low-density amorphous structure of InGaZnO4 at 5.24 grams per cubic centimetre, Ga atom (bonded to 5 O at 1.83 to 2.04 Å), pristine structure from quench run 3 by r²SCAN with semicore states (remark: such values missed their lab check; a learned potential made the glass) => quadrupole coupling C_Q of ⁷¹Ga -27.8 MHz